HP1-SiS2 (P21/c), ε_[001] = -2.4%, uniaxial by PBEsol0 → calculated smallest valence-to-conduction band gap at the same k-point 5.125 eV
orthorhombic C2F3N (Cmc21), under 3 GPa by TASK → calculated smallest valence-to-conduction band gap at the same k-point 8.226 eV